First-principles data

OH-terminated α-cristobalite SiO₂(101) with 4.9 OH nm⁻² as single silanols, reaction O-In(NMe2)2* + H2O → O-In(NMe2)(OH)* + HNMe2 (co-reactant's ligand exchange; following O-H* + In(NMe2)3 → O-In(NMe2)2* + HNMe2; the grafted In is bonded to one O and one OH of the surface), 1.63 nm² cell
functional: r2SCAN+rVV10
remark: the starting surface has a lower form
In-O distance at the transition state (a bond that the reaction forms): 2.46 Å
H-O distance at the transition state (a bond that the reaction forms): 2.11 Å
H-N distance at the transition state (a bond that the reaction forms): 1.46 Å
O-H distance at the transition state (a bond that the reaction breaks, shorter of two): 0.98 Å
O-H distance at the transition state (a bond that the reaction breaks, longer of two): 1.10 Å
In-N distance at the transition state (a bond that the reaction breaks): 2.12 Å